compound, symmetry, system, method, RPA-corrected palladium vacancy formation energy [eV]
Pd5Ba, P6/mmm, neutral Pd vacancy, r2SCAN with the RPA's correction, 0.85
C11b PdTi2, -, neutral Pd vacancy, r2SCAN with the RPA's correction, 2.33
Ga2PdLi, Fm-3m, neutral Pd vacancy, r2SCAN with the RPA's correction, 2.11
HgAuPd2, Fm-3m, neutral Pd vacancy, r2SCAN with the RPA's correction, 1.05